DFT results

Formula  Symmetry  System  expt.  Functional  Remark  Computed band gap [eV]
HfSTe  P2/m  -  -  HSE06+D3(BJ)  -  0.00
Ta2MoO6  P42/mnm  (001) surface, 8.5 Å film  -  vdW-DF-cx  -  0.00
YNb$_2$B$_6$  -  film, in (10$\bar{1}$0) orientation,, t$_{film}$ ≈ 14 Å, surface ∥ parent {11-20}_hex, Cr replacing the outermost Nb  -  HISS  -  0.00
MgCrF$_6$  P312  (11$\bar{2}$0) surface plane, film 9.6 angstroms in thickness  -  r2SCAN meta-GGA  doubtful: the gap is so narrow that the bands may be crossed or inverted  0.05
HfTa$_4$Nb$_5$  P4/mmm  (101) surface plane, film 9.7 angstroms in thickness  -  r²SCAN+D3(BJ)-ATM+SOC  -  0.00
Cd$_3$Zn$_2$SeTe$_4$  Imm2  (010) surface plane, film 6.6 angstroms in thickness  -  HSE06 hybrid DFT  -  1.97
Mg$_6$InGa$_5$  C2/m  -  -  HSEsol  -  0.00
CaSc$_2$Pt$_3$  P4/mmm  -  -  r²SCAN+SOC  -  0.00
K$_2$MgZrSeS$_3$  Pm  -  -  HSE06 hybrid DFT  -  1.83
BaCdOS  -  film, in (11$\bar{2}$0) orientation,, ca. 8 Å thick, in the ordered crystal's own setting, outermost Ba sites occupied by Sr  -  HSE06 hybrid DFT  -  3.23
Te$_2$As$_2$Se  R$\bar{3}$m  2D form, 2 monolayers  bulk Te2As2Se (amorphous): optical gap 1.2 eV (absorption gap extrapolated to 0 K)  HSE03  -  0.96
Sb$_6$S$_2$Te$_7$  C2/m  (100) surface plane, film 8.3 angstroms in thickness  -  HSE12  -  1.40